Computed values

When a Cl interstitial defect (Cl_i) in Hf2TiN3 (I4/mmm, No. 139) is calculated with DFT (r2SCAN), the lattice volume expansion due to a single chlorine interstitial is 20.6 Å^3 and the M_tot(host cell + one Cl atom) − M_tot(host cell) is 0.00 μB.

We ran the study of doping limits (r²SCAN, against HSE06's band edges) on MgZnTi2O6 (R3, No. 146) and found that its upper limit of the Fermi level under n-type doping, measured down from the CBM is 0.746 eV and its p-type Fermi-level pinning energy above the valence-band maximum is 2.16 eV.

When PbSb2O6-type SrSb2O6 (P-31m) is calculated with r²SCAN+rVV10, the formation enthalpy is -2.14 eV per atom.

When the (101) facet of Ba2CuScO4 (P4/mmm, No. 123) is calculated with DFT (r2SCAN), the valence band maximum below the vacuum level is 3.12 eV.

We ran DFT (r2SCAN) on the (21-34) facet of Ho3ScO6 (R-3, No. 148) and found that its surface energy per unit area is 1.42 J/m2.

We ran DFT (r2SCAN) on magnesium hafnate (R-3, No. 148) and found that its K_0 is 161 GPa.

When Ca2CuZn2As3 (P63/mmc, No. 194) is calculated with hybrid DFT (HSE06), the computed minimum vertical gap between the valence and conduction bands is 0.83 eV and the computed E_g^SOC is 0.77 eV.

When Mn2Ni (Immm, No. 71) is calculated with r²SCAN+rVV10, the maximum on-site magnetic moment is 3.68 μB, the net magnetization is 0.00 T, the spin polarization ratio at the Fermi energy (absolute value) is 0.00 % and the energy advantage of parallel spin alignment over the best alternative arrangement is -142 meV per magnetic atom.

In the lab, W (Im-3m) shows a mean surface energy of 2.9 J/m² (crystal-vapour). We ran DFT (r2SCAN) on the (210) facet of A15 tungsten and found that its surface energy per unit area is 3.71 J/m2.

When the (110) facet of Ag4Al3 (Immm, No. 71) is calculated with DFT (r2SCAN), the surface energy per unit area is 0.75 J/m2.

We ran r²SCAN+rVV10 on Ag2ZnSnSe3S (Cm, No. 8) and found that its shear modulus is 15 GPa and its tensile modulus is 41 GPa.

When CoAl31Bi16P16 (C2, No. 5) is calculated with r²SCAN+rVV10 (remark: the magnetic order is undecided), the magnetization M is 0.03 Bohr magnetons per atom.

When Tc3Mn4Ga2 (P-1, No. 2) is calculated with DFT (r2SCAN), the mass per unit volume is 8.63 g/cm³, the E_hull (compound itself excluded from the hull) is 14 meV/atom, the cohesive energy (E_coh) is 4.31 eV per atom and the D(E_F) is 0.51 per eV per atom.

When Na2ZnCl4 (Pnma) is calculated with r²SCAN+rVV10, the formation enthalpy is -1.85 eV per atom.

When MnNi6As (P4/mmm, No. 123) is calculated with DFT (r2SCAN), the maximum on-site magnetic moment is 3.57 μB, the net magnetization is 0.91 T, the spin polarization ratio at the Fermi energy (absolute value) is 28 % and the energy advantage of parallel spin alignment over the best alternative arrangement is 33 meV per magnetic atom.

When NaInSe2 (R-3m, No. 166) is calculated with r²SCANh, the computed minimum vertical gap between the valence and conduction bands is 2.29 eV, the computed E_g^SOC is 1.98 eV, the mass per unit volume is 5.12 g/cm³ and the E_hull (compound itself excluded from the hull) is -42 meV/atom.

We ran DFT (r2SCAN) on the (112) surface of Zr4PdSi (P4/mcc) and found that its work function is 3.70 eV.

We ran r²SCAN+U+rVV10 on CuFeO3 (R-3, No. 148) and found that its formation enthalpy is -1.18 eV per atom.

When Ga2AlAsSe3 (Cm, No. 8) (start: r²SCAN) is calculated with GW (G0W0 from r²SCAN), the computed E_g is 1.67 eV.

We ran HSE06 with spin-orbit coupling where it matters, at 300 K on ilmenite zinc metastannate and found that its HSE06 hole DOS mass is 13.61 m₀.

We ran hybrid DFT (HSE06) on Cu2GaBSe4 (I-4) and found that its valence-band N_v*K* at the HSE06 level is 1.2, its smallest eigenvalue of the HSE06 hole effective mass tensor is 0.57 m₀, its m_h* in the heaviest direction (HSE06) is 0.77 m₀, its min[E_VB1(k) − E_VB2(k)] for the top two valence bands near the VBM (HSE06) is 0.07 eV, its assured p-type complexity factor at the HSE06 level is 1.2 and its assured hole DOS mass m_dh calculated with the HSE06 hybrid functional is 0.78 m₀.

We ran r²SCAN+rVV10 on ScIn3S6 (I41/amd, No. 141) and found that its mass per unit volume is 4.13 g/cm³, its E_hull (compound itself excluded from the hull) is 26 meV/atom and its cohesive energy (E_coh) is 4.15 eV per atom.

We ran DFT (r2SCAN) on NaB6 (Pm-3m, No. 221) and found that its K_0 is 140 GPa.

When Y3Si2 (P4/mbm, No. 127) is calculated with DFT (r2SCAN), the shear modulus is 57 GPa and the tensile modulus is 138 GPa.